crystal & symmetry & theory & lowest Γ-point phonon frequency excluding acoustic modes (imaginary reported as negative) [cm-1] \\
\hline
Y2Sc5N7 & C2/m, no. 12 & DFT-PBEsol & 158.2 \\
Mn4GeS8 & F-43m & DFT-PBEsol & 132.2 \\
MgAgCu2 & I-4m2, no. 119 & DFT-PBEsol & 109.8 \\
SrRh2Zn2 & I4/mmm & DFT-PBEsol & 59.18 \\